Simulation summary

According to GGA-PBE, Mn2NiZn [P4/mmm, tetragonal] (+1% [100] uniaxial strain) has an electronic DOS in a window of about ±0.2 eV centered on the Fermi energy of 0.716 states/eV per atom, a Fermi-surface average of v_F of 3.340 10⁵ m/s, a degree of spin polarisation around E_F of -44.74 %, a largest local magnetic moment (spin contribution) of 3.395 μ_B, a ΔE vs. the undeformed cell of 0.066 meV atom⁻¹ and a uniaxial stress (+ tensile, − compressive) of 0.231 GPa.
At the vdW-DF-C09 level, PbAg4Sb2 [R-3m, rhombohedral] shows an electronic DOS in a window of about ±0.2 eV centered on the Fermi energy of 0.233 states/eV per atom.
At the DFT-LDA level, TaTiW2 [F-43m, cubic] shows an electronic DOS in a window of about ±0.2 eV centered on the Fermi energy of 1.089 states/eV per atom and a Fermi-surface average of v_F of 5.455 10⁵ m/s.
According to optB88-vdW, Sn2TaSe3Te3 [P3m1, trigonal] has an electronic DOS in a window of about ±0.2 eV centered on the Fermi energy of 0.610 states/eV per atom.
At the GGA-PBE level, Sn3Ge [C2/m] (+1.5% uniaxial strain along [100]) shows an electronic DOS in a window of about ±0.2 eV centered on the Fermi energy of 0.453 states/eV per atom.
According to DFT-LDA, a sheet of WTiSe4 has an electronic DOS in a window of about ±0.2 eV centered on the Fermi energy of 0.528 states/eV per atom.
At the GGA-PBEsol level, K2PbCuBr6 [Fm-3m] (remark: doubtful) shows an electronic DOS in a window of about ±0.2 eV centered on the Fermi energy of 0.192 states/eV per atom.
At the GGA-PBEsol level, PdNiGe [P3m1, trigonal] (-1.6% biaxial strain parallel to (0001)) (remark: doubtful: it relaxed to a cell whose proportions differ from the given one's by over 8%) shows an electronic DOS in a window of about ±0.2 eV centered on the Fermi energy of 0.511 states/eV per atom, a ΔE vs. the undeformed cell of 0.683 meV atom⁻¹ and a mean biaxial stress (tension positive) of -1.168 GPa.
At the r2SCAN meta-GGA level, CuBiTe2 [R-3m, rhombohedral] (under an applied pressure of 6 GPa) shows an electronic DOS in a window of about ±0.2 eV centered on the Fermi energy of 0.280 states/eV per atom and a Fermi-surface average of v_F of 7.393 10⁵ m/s.
At the r2SCAN meta-GGA level, CuGaOSe [R3m, rhombohedral] (under an applied pressure of 6 GPa) shows an electronic DOS in a window of about ±0.2 eV centered on the Fermi energy of 0.344 states/eV per atom and a Fermi-surface average of v_F of 3.202 10⁵ m/s.
At the r2SCAN+rVV10+SOC level, Sn3C3Si2 [P3m1, trigonal] shows an electronic DOS in a window of about ±0.2 eV centered on the Fermi energy of 0.253 states/eV per atom.
According to GGA-PBE, ordered RuZr0.5Ti0.5N2 [Cmmm, orthorhombic] (under an applied pressure of 2 GPa) has an electronic DOS in a window of about ±0.2 eV centered on the Fermi energy of 0.650 states/eV per atom, a degree of spin polarisation around E_F of -29.03 % and a largest local magnetic moment (spin contribution) of 0.431 μ_B.
At the DFT-LDA level, Li2Cd2NSb [R3m, rhombohedral] shows an electronic DOS in a window of about ±0.2 eV centered on the Fermi energy of 0.201 states/eV per atom.
According to DFT-LDA, 1T-tungsten disulfide (under an applied pressure of 0.5 GPa) has an electronic DOS in a window of about ±0.2 eV centered on the Fermi energy of 0.375 states/eV per atom and a Fermi-surface average of v_F of 4.478 10⁵ m/s.
According to WC, LiNiAl2 [Fm-3m, cubic] (under an applied pressure of 8 GPa) has an electronic DOS in a window of about ±0.2 eV centered on the Fermi energy of 0.238 states/eV per atom and a Fermi-surface average of v_F of 9.469 10⁵ m/s.
At the GGA-PBE level, CsGaRe2O6 [P4/mmm] (+3.38% shear strain between [100] and [001]) shows an electronic DOS in a window of about ±0.2 eV centered on the Fermi energy of 0.568 states/eV per atom, a degree of spin polarisation around E_F of -14.62 % and a largest local magnetic moment (spin contribution) of 0.103 μ_B.